DFT results

formula; case; functional; remark; result
Hf-O bond of Hf(OH)3-OTi(OH)3 (model cluster of doped or mixed HfO2) cleaved in water by HF; alternative path (not the lowest found) with the incoming ligand adding to the metal first, 3 extra explicit waters, 1 M etchant; ωB97M-V/SMD//B3LYP-D4; "this method missed its lab check; the metal has fewer neighbors than in many solids, so may react far more easily than its film; the metal may hold too few waters; ωB97M-V's barriers on metals are below measured ones; forms with a further bridge, which can be much lower, were left out"; ΔG‡ at 25 °C (maximum rise in G from the reactants or any prior minimum) 72.0 kJ mol⁻¹
amorphous In-Zn oxide (In:Zn = 2:1); O atom (bonded to 3 In and 1 Zn at 2.05 to 2.20 Å), defect-free, quenched sample 8; HSE06 on r2SCAN geometries; "such values missed their lab check; a learned potential made the glass"; C_Q (e²qQ/h) of ¹⁷O -2.43 MHz
rutile TiO2; nickel substitutional on titanium (NiTi), charge +2, spin 1, about Cs symmetry, nucleus: Ti with 6 O at 1.81 to 2.20 Å, 2.2 Å from the atom with the most spin; r2SCAN on HSE06 geometries; "a lower, rearranged state exists; the ground state is unsure"; spin density integrated over the atom's Voronoi cell -0.032 electrons
polar o-ZrO2 co-doped with cation-site La (6.25%) and anion-site F (3.12%); σ = 0, Zr30La2O62F2 SQS (one configuration), homogeneous P reversal through Pbcm, O anions traversing the metal planes; GGA-PBEsol; "the same calculation in r2SCAN+rVV10 missed its lab check; real films switch at far lower fields"; "forward-switching intrinsic E_c, from the steepest gradient of the energy–polarization path 14.7 MV/cm; intrinsic coercive field from the maximum slope of the switching path, backward 14.0 MV/cm"